First-principles data

We ran PBEsol with spin–orbit coupling on Nb2MoSn (#131) and found that its total e–ph coupling constant is 0.43, its partial λ of the lowest three phonon branches relative to λ_tot is 15 %, its SC transition temperature (Tc) is 0.63 K, its anisotropic superconducting transition temperature is 0.74 K, its superconducting transition temperature from the McMillan formula is 0.72 K and its superconducting transition temperature from the Allen–Dynes formula is 0.73 K. When CuPN2 (#122) (at a temperature of 600 K) is calculated with r2SCAN, the lattice thermal conductivity is 6.3 W/m·K, the isotope-pure lattice thermal conductivity (LTC) is 6.3 W/m·K, the phonon thermal conductivity for a grain size of 100 nm is 3.6 W/m·K, the lattice thermal diffusivity (D_lat) is 1.7 mm²/s, the isochoric volumetric heat capacity is 3.74 MJ/(m³ K) and the heat-capacity-weighted anharmonic linewidth-to-frequency ratio in percent is 4.8. We ran PBEsol with spin–orbit coupling on PtB (P-3m1) and found that its a-axis plasma energy is 2.9 eV and its c-axis plasma frequency is 1.8 eV. When free holes in MgZnTe2 (#160) is calculated with r2SCAN with spin–orbit coupling, the thermopower at 300 K for a doping level of 1e+18 cm⁻³ is 465 μV K⁻¹, the thermopower at 300 K for a doping level of 1e+19 cm⁻³ is 278 μV K⁻¹, the thermopower at 300 K for a doping level of 1e+20 cm⁻³ is 130 μV K⁻¹ and the thermopower at 300 K for a doping level of 1e+21 cm⁻³ is 36 μV K⁻¹. When LiInSe2 (Pna21) is calculated with r2SCAN+rVV10 and r2SCAN, the phonon frequency ω of the mode with the highest Raman intensity is 160 1/cm, the percentage contribution of the strongest mode to the total integrated Raman intensity is 52, the Raman scattering efficiency of the most intense mode is 1400 ×10⁻⁹ per cm per sr, the total Raman scattering efficiency S is 2700 ×10⁻⁹ per cm per sr and the orientationally averaged clamped-ion permittivity is 5.31. We ran r2SCAN+rVV10 on stannite Cu2CdSiTe4 (#121) and found that its cv at 298 K is 0.244 J g⁻¹ K⁻¹. We ran r2SCAN on La2YAgS5 (Cmc21) and found that its mean Ag on-site force constant is 71 N/m, its mean La on-site force constant is 99 N/m, its mean Y on-site force constant is 133 N/m and its mean S on-site force constant is 101 N/m. We ran r2SCAN with spin–orbit coupling on Bi3InSn2Se8 (#12) (remark: The undoped crystal's own electrons and holes change the coefficient by 10 μV/K or more up to 10²⁰ per cm³ at 300 K, up to 10²⁰ at 600 K and up to 10²¹ at 900 K, and the second set's often at heavier doping and lower temperature too. Those values, of which some even have their sign reversed, hang on the gap, and on giving electrons and holes the same relaxation time. r2SCAN usually makes a gap too narrow. HSE06 gives these bands a gap of 0.08 eV) and found that its thermopower of the undoped material at 300 K assuming DOS-proportional scattering is -134 μV K⁻¹, its thermopower of the undoped material at 600 K assuming DOS-proportional scattering is -105 μV K⁻¹ and its thermopower of the undoped material at 900 K assuming DOS-proportional scattering is -84 μV K⁻¹.